Simulation summary

formula, space group, case, functional, result
Ba4Nb2O9, P-62m, (10-10) surface, DFT-r2SCAN, specific surface energy 0.94 J/m^2
SrGa4Se7, Pmn21, -, r2SCAN+rVV10, highest principal lattice thermal conductivity (LTC) at 300 K from an r2SCAN phonon BTE calculation 1.22 W/m-K